{"formula": "TlGaF6", "sg": "R-3", "case": "Ge substituting for Tl, 1 in 4", "xc": "DFT-HSE06", "remark": "doubtful: it includes the strain energy of another functional's geometry", "substitution energy [eV]": -1.37}
{"formula": "BaRh2Sb", "sg": "R-3m", "case": "(10-10) surface, 6.5 Å film", "xc": "DFT-HSE06", "remark": "doubtful", "electronic density of states near the Fermi level (within about 0.2 eV) [states/eV per atom]": 0.577}
{"formula": "LaNiBi", "sg": "F-43m", "case": "neutral Ni interstitial, 24-atom cell", "xc": "DFT (LDA)", "calculated energy gap between occupied and unoccupied states [eV]": 0.000}
{"formula": "GaAg4Au", "sg": "Amm2", "case": "neutral gold vacancy, cell size N_atoms = 36", "xc": "DFT-r2SCAN", "electronic density of states near the Fermi level (within about 0.4 eV) [states/eV per atom]": 0.264}
{"formula": "InSbSnS", "sg": "R3m", "xc": "DFT-r2SCAN", "a [Å]": 4.798, "unit-cell parameter c [Å]": 18.59}
{"formula": "SrY2F8", "sg": "C2", "case": "(001) surface, 5.1 Å film", "xc": "DFT (LDA)", "E_vac − E_VBM [eV]": 8.55}
{"formula": "Al2B2P3Sb", "sg": "R3m", "case": "neutral antimony-on-phosphorus antisite defect (site 3 of 3), relative to the pure elements, supercell of 32 atoms", "xc": "TM", "remark": "doubtful: it includes the strain energy of another functional's geometry", "energy of formation [eV]": 0.26}
{"formula": "PbLa2I2", "sg": "P-3m1", "case": "sheet, number of layers: 1", "xc": "rVV10", "E_vac − E_VBM [eV]": 4.45}
{"formula": "Al8Ru5CoPt2", "sg": "I4/mmm", "xc": "DFT-r2SCAN", "D_calc [g/cm^3]": 9.166, "mean nearest-neighbor separation [Å]": 2.549, "a [Å]": 4.234, "unit-cell parameter c [Å]": 23.65, "Co–neighbour distance averaged over the 8 closest atoms [Å]": 2.553, "Ru–neighbour distance averaged over the 8 closest atoms [Å]": 2.556}
{"formula": "CuLi2As", "sg": "Cmcm", "xc": "DFT-PBEsol", "electronic density of states near the Fermi level (within about 0.4 eV) [states/eV per atom]": 0.081, "shear modulus (VRH average) [GPa]": 30.46, "VRH Young's modulus [GPa]": 74.27, "Hill-averaged Poisson ratio": 0.219, "aggregate compressional wave velocity VP [km/s]": 4.562, "polycrystalline transverse sound velocity [km/s]": 2.736}
{"formula": "La4Ca3", "case": "(101) film, approx. thickness: 11 Å, orientation: {771} (parent cubic basis)", "xc": "DFT-HSE06", "remark": "doubtful: this k-mesh is coarse for a metal", "vacuum work function [eV]": 2.89}
{"formula": "NiIn7Se8", "sg": "P3m1", "case": "close dopant pair", "xc": "DFT-HSE06", "remark": "doubtful", "calculated largest eigenvalue gap in the neighborhood of the Fermi level [eV]": 0.801}
{"formula": "Cd4Pt2Sr", "sg": "P42/mnm", "case": "platinum-site iridium, site fraction 1/8", "xc": "DFT-HSE06", "substitution energy [eV]": 1.55}
{"formula": "ordered Ba0.5Sr0.5O2", "sg": "Pmmm", "xc": "DFT-HSE06", "calculated band gap Eg [eV]": 3.77}
{"formula": "Pt2Nb(110) surface", "sg": "Immm", "case": "d_slab = 6.8 Å", "xc": "DFT-r2SCAN", "vacuum work function [eV]": 4.73}
{"formula": "CuLuO3(100) surface", "sg": "Pnma", "case": "d_slab = 12.2 Å", "xc": "HSE12s+SOC", "calculated band gap Eg [eV]": 2.09}
{"formula": "WPO5", "sg": "C2/c", "case": "phosphorus-site antimony, site fraction 1/4", "xc": "DFT-HSE06", "remark": "doubtful: the average over energy may be far from the value at the Fermi level itself, and can even change the other way", "electronic density of states near the Fermi level (within about 0.4 eV) [states/eV per atom]": 0.069}
{"formula": "RhNbBaAs2(100) surface", "sg": "I-4m2", "case": "d_slab = 12.2 Å", "xc": "r2SCAN+SOC", "vacuum work function [eV]": 3.90}
{"formula": "AuMgRbTe2", "sg": "C2/m", "case": "neutral rubidium-on-gold antisite defect, relative to the pure elements, supercell of 30 atoms", "xc": "DFT-HSE06", "remark": "doubtful: it includes the strain energy of another functional's geometry", "energy of formation [eV]": -0.91}
{"formula": "Mg4As3", "sg": "I-43d", "case": "neutral Mg interstitial, 56-atom cell", "xc": "DFT-HSE06", "electronic density of states near the Fermi level (within about 0.4 eV) [states/eV per atom]": 0.243}
{"formula": "Ga2VZr6", "case": "(10-10) film, thickness t ≈ 13 Å (ordered-cell indices), Sn substitution at the outermost Ga sites", "xc": "optPBE-vdW", "vacuum work function [eV]": 4.02}
{"formula": "AlGaSrS4", "sg": "P4/nbm", "xc": "DFT-r2SCAN", "average volume per atom [Å³/atom]": 23.8}
{"formula": "AuZr2C(100) surface", "sg": "Cmcm", "case": "d_slab = 4.9 Å", "xc": "PET-OMat-S (machine-learned potential)", "surface formation energy [J m-2]": 2.00}
{"formula": "sulphotsumoite (Bi3Te2S)", "case": "bismuth-site cadmium (next to 3 Bi), site fraction 1/18", "xc": "r2SCAN+D3(BJ)", "a [Å]": 4.288, "unit-cell parameter c [Å]": 23.83, "average nearest-neighbor distance at the 3-coordinate dopant site [Å]": 2.992, "change in cell volume per atom [%]": -1.451}
{"formula": "wurtzite magnesium selenide", "sg": "P63mc", "case": "magnesium-site iridium, site fraction 1/36", "xc": "vdW-DF", "total spin magnetic moment of the cell [μB]": 3, "largest single-site spin moment (m_max) [μB]": 1.856}
{"formula": "AlGaPt2Sr", "sg": "I-4m2", "case": "platinum-site gold, site fraction 1/10", "xc": "MS0", "electronic density of states near the Fermi level (within about 0.4 eV) [states/eV per atom]": 0.447}
{"formula": "CuFr2F6", "sg": "Fm-3m", "case": "copper-site zinc, site fraction 1/4", "xc": "DFT-PBEsol", "electronic density of states near the Fermi level (within about 0.4 eV) [states/eV per atom]": 0.363, "spin polarization near EF [%]": 78.51, "total spin magnetic moment of the cell [μB]": 1, "largest single-site spin moment (m_max) [μB]": 0.442}
{"formula": "Mo5Ta", "sg": "C2/m", "xc": "DFT-PBEsol", "bulk modulus B0 [GPa]": 271}
{"formula": "MgZn5S3Se3", "sg": "Cm", "xc": "DFT-r2SCAN", "heat of formation [eV per atom]": -1.02}
{"formula": "NiCuBaF6", "sg": "C2", "xc": "DFT-HSE06", "net spin moment [μ_B/atom]": 0.33}
{"formula": "SnMn3(0001) surface", "sg": "P63/mmc", "case": "d_slab = 6.4 Å", "xc": "PET-OMat-S (machine-learned potential)", "surface formation energy [J m-2]": 1.39}
{"formula": "Zn2Sn3CdO6", "sg": "Cm", "case": "neutral zinc-on-tin antisite defect (site 3 of 3), cell size N_atoms = 24", "xc": "M06-HF", "calculated largest eigenvalue gap in the neighborhood of the Fermi level [eV]": 6.928, "calculated energy gap between occupied and unoccupied states [eV]": 6.928}